First-principles data

optB86b-vdW predicts that GeS2 (P42/nmc) (remark: doubtful: it includes the strain energy of another functional's geometry) has a heat of formation of -0.4 eV atom⁻¹. Experimentally, GeS2 (phase not stated) has a formation enthalpy of -125.4 kJ/mol (298 K).
DFT (PBE) gives ordered In0.5Al0.125Ga0.375P0.75As0.25 (Pm) a mean atomic volume of 24 A^3/atom.
DFT-LDA predicts that InFeSe2 (I4/mcm) (remark: doubtful) has a heat of formation of -0.2 eV atom⁻¹.
MS2 predicts that klockmannite CuSe (+2.4% [0001] uniaxial strain, lateral dimensions fixed) has a calculated Eg of 0.0 eV.